First-principles data

In5P3As2 (space group C2/m, monoclinic), selenium on the phosphorus site (site 2 of 2), 1-in-9 replacement; DFT (PBEsol); ΔE_sub -1.17 eV
Sn3PbSSe2Te (space group I4/mmm, tetragonal); PET-MAD-S 1.6 (machine-learned potential) (remark: doubtful: the cell and its end members may not have kept one structure); energy of mixing ΔE_mix (reference states: Sn4SSe2Te and Pb4SSe2Te, both in space group P4/mmm) 0.769 meV atom⁻¹
PdNi2Sn4 (space group C2/m, monoclinic), (001) surface, film 5.1 angstroms in thickness; DFT (r2SCAN); vacuum work function 4.43 eV
Mo2Se3Te (space group C2/m, monoclinic); PET-OMat-S+D3(BJ) (machine-learned potential); incompressibility 54 GPa
KTlS (space group P21/m); DFT (PBEsol); transverse acoustic velocity vT in polycrystalline form 1.393 km/s; θD from elastic constants 147.8 K
Pd2Ni3GeSi3 (space group Amm2, orthorhombic), neutral missing germanium atom, cell size N_atoms = 36; DFT (r2SCAN); DOS near EF (about ±0.4 eV) 0.359 states/eV per atom
Ag2Cd3HgAl2S8 (space group Pm, monoclinic); hybrid DFT (HSE06); theoretical bandgap 1.89 eV
CaV2Ga4 (space group I4/mmm), neutral Ca-on-Ga antisite, 28-atom cell; HISS; DOS near EF (about ±0.4 eV) 0.348 states/eV per atom
BaIr2B2 (space group I4/mmm, tetragonal), (101) surface, film 7.4 angstroms in thickness; hybrid DFT (HSE06); DOS near EF (about ±0.2 eV) 0.246 states/eV per atom
MnPbTeO6 (space group P312), neutral F interstitial, 27-atom cell, from the pure elements; DFT (r2SCAN) (remark: not the ground state); ΔEf 0.28 eV
CoPt3Ni3 (space group Imm2, orthorhombic), (010) surface, film 9.0 angstroms in thickness; DFT (PBEsol); net magnetization 0.75 μB per atom
Sc3Mn2PdGe3 (space group Amm2); MACE-MPA-0 (machine-learned potential) (remark: not the ground state); incompressibility 83 GPa
LaInO (space group P4/nmm, tetragonal), neutral hydrogen in an interstitial position, relative to the pure elements, supercell of 24 atoms; hybrid DFT (HSE06) (remark: doubtful: it includes the strain energy of another functional's geometry); ΔEf -0.05 eV
HfTiSnS6 (space group R3, rhombohedral), 2D sheet, 2-layer-thick film; N12-SX; harmonic mean of the directional hole effective masses 0.345 m₀
CaMgYZn (space group F-43m, cubic), (110) surface, film 10.4 angstroms in thickness; hybrid DFT (HSE06) (remark: doubtful: it includes the strain energy of another functional's geometry); surface formation energy 0.83 J/m²
Nb4VMn5 (space group P4/mmm, tetragonal), (110) surface, film 8.5 angstroms in thickness; r2SCAN+rVV10 (remark: doubtful); DOS near EF (about ±0.2 eV) 0.683 states/eV per atom; spin polarization ratio near the Fermi energy -5.62 %; maximum site-projected spin moment 3.162 μB
Co3Sn2 (space group R-3m); DFT (r2SCAN); DOS near EF (about ±0.4 eV) 0.563 states/eV per atom; spin polarization ratio near the Fermi energy -36.00 %; maximum site-projected spin moment 1.613 μB
wurtzite-stannite Cu2HgGeS4 (space group Pmn2_1, orthorhombic), indium on the germanium site, 1-in-4 replacement; DFT (PBEsol); ΔE_sub -0.07 eV
Ir2PdGa3 (space group P4/mmm, tetragonal), (110) surface, film 4.1 angstroms in thickness; DFT (PBEsol); surface formation energy 1.78 J/m²
Mn4VFeGe2N2 (space group I422); DFT (LDA); maximum site-projected spin moment 1.921 μB
YAu3 (space group Pmmn, orthorhombic), gallium on the gold site (site 1 of 2), 1-in-24 replacement; DFT (LDA); DOS near EF (about ±0.4 eV) 0.362 states/eV per atom
VCoNi3Si7 (space group Amm2, orthorhombic), gallium on the silicon site (site 3 of 5), 1-in-14 replacement; DFT (PBEsol); DOS near EF (about ±0.4 eV) 0.322 states/eV per atom
MgNi4O8 (space group R-3m, rhombohedral); DFT (r2SCAN); maximum site-projected spin moment 1.671 μB
YZnGeN3 (space group Cc), neutral Zn vacancy, 36-atom cell; DFT (LDA); total spin moment per cell 2 μB; maximum site-projected spin moment 0.426 μB